DFT results

According to r2SCAN+rVV10, the reaction NH2* + H* → NH* + H2(g) (elimination from an adsorbed fragment; the group's H leaves with the other site's H) at two neighbouring top atoms (Ga-NH2 and Ga-H) on H-terminated GaN(0001) apart from the reaction site (3/4 ML H, 1.05 nm² supercell) (remark: not checked against measurements; the surface rearranged as it relaxed) has a reaction barrier of 1.93 eV and an activation energy of the reverse reaction starting from the adsorbed products of 0.69 eV.